DFT results

At the r2SCAN + SOC + Boltzmann transport with a constant mean free path level, Heusler Pd₂ScAl (r2SCAN-optimized geometry) (remark: the same calculation in r2SCAN missed its lab check; the lattice has imaginary phonons at 295 K in one or more functionals) shows a Hall carrier density at 295 K from the absolute value of the average Hall coefficient of 5.26 ×10²² cm⁻³ and a Hall mobility per nm of mean free path at 295 K of 1.21 cm²/Vs. At the r2SCAN + SOC + Boltzmann transport with a constant mean free path level, LaPdSb [P63/mmc] (r2SCAN structure) (remark: the same calculation in r2SCAN missed its lab check; without dispersion, so weakly bound layers or chains may lie too far apart; so anisotropic that a polycrystal's value can lie far from the mean) shows a Hall carrier density at 295 K from the absolute value of the average Hall coefficient of 0.381 ×10²² cm⁻³ and a Hall mobility per nm of mean free path at 295 K of 1.10 cm²/Vs. According to r2SCAN + Boltzmann transport with a constant mean free path, Y₄PtGa₁₂ [#229] (r2SCAN-optimized geometry) (remark: this method missed its lab check; the bands' parts of the mean Hall coefficient nearly cancel, so unequal scattering could change even its sign) has a Hall carrier density at 295 K from the absolute value of the average Hall coefficient of 1.43 ×10²² cm⁻³ and a Hall mobility per nm of mean free path at 295 K of 1.65 cm²/Vs. According to r2SCAN + Boltzmann transport with a constant mean free path, TlS [R-3m] (r2SCAN structure) (remark: this method missed its lab check; without dispersion, so weakly bound layers or chains may lie too far apart; its Fermi surface is small, so slight doping could change this greatly; it has a gap, or nearly one, in some functional, so may be no metal; so anisotropic that a polycrystal's value can lie far from the mean) has a Hall carrier density at 295 K from the absolute value of the average Hall coefficient of 0.0286 ×10²² cm⁻³ and a Hall mobility per nm of mean free path at 295 K of 7.09 cm²/Vs. According to HSE06 + Boltzmann transport with a constant mean free path, Pt2Al3 [P-3m1] (r2SCAN structure) (remark: the same calculation in r2SCAN missed its lab check) has a Hall carrier density at 295 K from the absolute value of the average Hall coefficient of 1.44 ×10²² cm⁻³ and a Hall mobility per nm of mean free path at 295 K of 2.54 cm²/Vs. At the PBEsol + Boltzmann transport with a constant mean free path level, YRuSi [#62] (geometry optimized at the r²SCAN level, axis convention b < a < c) (remark: the same calculation in r2SCAN missed its lab check; so anisotropic that a polycrystal's value can lie far from the mean) shows a Hall carrier density at 295 K from the absolute value of the average Hall coefficient of 1.08 ×10²² cm⁻³ and a Hall mobility per nm of mean free path at 295 K of 3.43 cm²/Vs. At the PBEsol + Boltzmann transport with a constant mean free path level, ZrRuSi [#189] (r2SCAN-optimized geometry) (remark: the same calculation in r2SCAN missed its lab check; so anisotropic that a polycrystal's value can lie far from the mean) shows a Hall carrier density at 295 K from the absolute value of the average Hall coefficient of 2.26 ×10²² cm⁻³ and a Hall mobility per nm of mean free path at 295 K of 1.83 cm²/Vs. At the LAK + Boltzmann transport with a constant mean free path level, LaPdGa₆ [#123] (r2SCAN-optimized geometry) (remark: the same calculation in r2SCAN missed its lab check; so anisotropic that a polycrystal's value can lie far from the mean) shows a Hall carrier density at 295 K from the absolute value of the average Hall coefficient of 0.830 ×10²² cm⁻³ and a Hall mobility per nm of mean free path at 295 K of 4.13 cm²/Vs.